At the PBEsol level, a Nb atom occupying a Ti lattice site in anti-CdI2-type Ti$_{2}$O (1 out of 18) shows a N(E) within ~0.4 eV of E$_{F}$ of 0.438 states/eV per atom.
At the PBEsol level, a thin (10$\bar{1}$1)-oriented layer of Zn$_{2}$LaAs$_{2}$ (~10 Å thick, indexed on the ordered crystal's axes, outermost Zn replaced by Mg) shows a N(E) within ~0.2 eV of E$_{F}$ of 0.451 states/eV per atom.
At the r²SCAN level, CaLi$_{4}$Sb$_{2}$ in R$\bar{3}$m shows a CBM effective mass of 0.38 m₀.
According to r2SCAN+rVV10, a neutral copper-on-iridium antisite (site 2 of 2) in Ti2Ir2CoCuAl2 in P-4m2, #115 (32-atom simulation cell) has a N(E) within ~0.4 eV of E$_{F}$ of 0.439 states/eV per atom, a spin polarization near the Fermi level of 29.83 %, a net magnetic moment of the simulation cell (spin only) of 6.017 μB and a maximum spin magnetic moment on a single atom of 1.524 μB.
At the r²SCAN level, a Sc atom occupying a Ca lattice site in Au$_{2}$CaSr$_{2}$ in P4/mbm (1 out of 6) shows a lattice parameter along the a axis of 8.174 Å, a lattice parameter c of 4.519 Å, a mean dopant–neighbour distance over the 4 closest atoms of 3.007 Å and a volume change per atom of -1.313 %.
According to LAK, Mg2Zn2SiGeO8 in Cm has a CBM effective mass of 0.36 m₀.
According to r2SCAN+SOC, a Pb atom occupying a Ga lattice site (11-fold site) in Ga$_{4}$Mg$_{7}$ in P$\bar{6}$m2 (1 out of 12) has a substitution energy of 0.40 eV.
At the r²SCAN level, neutral antisite Pt on the Rh sublattice in PtRhV$_{2}$ in Cmmm (32 atoms/cell) shows a N(E) within ~0.4 eV of E$_{F}$ of 0.820 states/eV per atom.
At the PET-OMAD-S (machine-learned potential) level, the (010) surface of ZrNb2C3 in Immm (6.8 Å film) shows a specific surface energy of 1.67 J/m2.
According to r2SCAN+SOC, the (11$\bar{2}$0) surface of Al$_{2}$Ga$_{3}$Y in P$\bar{3}$m1 (t$_{film}$ = 9.0 Å) (remark: doubtful: it includes the strain energy of another functional's geometry) has a specific surface energy of 1.03 J/m2.
According to r²SCAN, a Hg atom occupying a B lattice site in chalcopyrite CuBS$_{2}$ (1 out of 10) has a substitution energy of 2.07 eV.
At the PBEsol level, an I atom occupying a Se lattice site in Sc$_{4}$As$_{3}$Se in Cmmm (1 out of 4) shows a substitution energy of 1.83 eV.
At the PBEsol+U level, a P atom occupying an O lattice site (2-fold site) in shcherbinaite (V$_{2}$O$_{5}$) (x_P = 10%) (remark: doubtful: the moment doesn't fit the electron count, so bands are partly filled on this k-mesh) shows a net magnetic moment of the simulation cell (spin only) of 1.75 μB and a maximum spin magnetic moment on a single atom of 0.760 μB.
According to SCAN+rVV10, SrSnTeO6 in P312 has a CBM effective mass of 0.42 m₀.
At the LDA level, Al$_{5}$CoY in P4/mmm (remark: doubtful: it includes the strain energy of another functional's geometry) shows an E$_{form}$ of -0.52 eV atom⁻¹.
At the HISS level, the (100) surface of InCu in I4/m (t$_{film}$ = 9.4 Å) (remark: doubtful: it includes the strain energy of another functional's geometry) shows a specific surface energy of 0.87 J/m2.
At the r²SCAN level, a neutral vacancy on the Cd sublattice in CdPbSrO$_{2}$Cl$_{2}$ in Cm (28-site supercell, all Δμ = 0 relative to the elemental phases) shows a defect formation enthalpy ΔH$_{f}$ of 4.74 eV.
According to HISS, the (110) surface of Ti$_{2}$UO$_{6}$ in C2/m (t$_{film}$ = 3.4 Å) (remark: doubtful: it includes the strain energy of another functional's geometry) has a specific surface energy of 0.82 J/m2.
According to r²SCAN, the (010) surface of InYSe$_{3}$ in P2$_{1}$/m (t$_{film}$ = 4.1 Å) has a valence band maximum below the vacuum level of 5.91 eV.
According to HSE06, Ni$_{2}$Mo in I4/mmm has a calculated energy gap of 0.00 eV.
According to LDA, a sheet of VTe2 in R3m (1 layer) has a N(E) within ~0.2 eV of E$_{F}$ of 0.512 states/eV per atom, a spin polarization near the Fermi level of 12.66 % and a maximum spin magnetic moment on a single atom of 0.883 μB.
According to r²SCAN, MnTlCs$_{2}$Cl$_{6}$ in Fm$\bar{3}$m has a cell volume per atom of 30.5 A^3/atom.
According to PBEsol, CuCo$_{2}$Nb in Fm$\bar{3}$m has a cell volume per atom of 12.0 A^3/atom.
According to r2SCAN+SOC, MgBa$_{2}$F$_{6}$ in I4/mmm has a calculated energy gap of 7.67 eV.
At the PBEsol level, a neutral Ga-on-Al antisite in EuGa2Al2 in I4/mmm (25-atom cell) shows an average outward relaxation of the first-neighbor shell around the defect of -0.001 Å and a maximum host-atom displacement Δr$_{max}$ of 0.026 Å.
According to r2SCAN+rVV10, ScSbSe$_{3}$ in P2$_{1}$/m has a cell volume per atom of 26.3 A^3/atom.
At the PBEsol+DMFT level, Cr3Ru in P4/mmm shows a calculated energy gap of 0.00 eV. Measurements on Cr3Ru (Cr3Si type, Pm-3n) find a band gap of 0 eV (a metal, no gap).
According to EV93, neutral O at an interstitial site in GaCo$_{3}$Ge$_{2}$ in P6/mmm (36 atoms/cell) has a N(E) within ~0.4 eV of E$_{F}$ of 0.748 states/eV per atom and a maximum spin magnetic moment on a single atom of 0.631 μB.
At the r2SCAN+D3(BJ) level, Pt$_{4}$S$_{2}$Se$_{3}$Te$_{3}$ in Cm shows a cell volume per atom of 21.6 A^3/atom.
According to HISS, an Ir atom occupying a Ru lattice site in RuLaBa$_{2}$O$_{6}$ in P$\bar{1}$ (1 out of 4) (remark: not the ground state) has a calculated HOMO-LUMO gap of 2.140 eV, a net magnetic moment of the simulation cell (spin only) of 11 μB and a maximum spin magnetic moment on a single atom of 2.010 μB.
According to MACE-MPA-0 (machine-learned potential), a neutral vacancy on the Co sublattice in In$_{3}$AuCo in P3m1 (30-site supercell, all Δμ = 0 relative to the elemental phases) has a defect formation enthalpy ΔH$_{f}$ of -0.12 eV.
According to HSE06, the (11$\bar{2}$0) surface of Ca$_{2}$RaAs$_{2}$ in P$\bar{3}$m1 (t$_{film}$ = 12.2 Å) has a valence band maximum below the vacuum level of 3.95 eV.